Simulation summary

SnZn2S4 in No. 82, keeping the Zn2SnSe4 lattice by r2SCAN => calculated direct band gap 1.609 eV
Al3RhTi2 in No. 156 by PBEsol => density of states within about 0.2 eV of the Fermi energy 0.635 states/eV per atom, shear modulus (VRH average) 44.31 GPa, Young's modulus (Voigt–Reuss–Hill average) 118.2 GPa, single-crystal elastic constant C11 172.6 GPa, single-crystal elastic constant C12 97.90 GPa, single-crystal elastic constant C13 64.43 GPa